Calculated properties

PBEsol run on Ga1 N3 Y2 (space group P3m1, no. 156) finished: unit cell dimension a = 3.536 Å, cell parameter along the c axis = 8.710 Å, D_calc = 5.099 g/cm³, average nearest-neighbor distance = 2.098 Å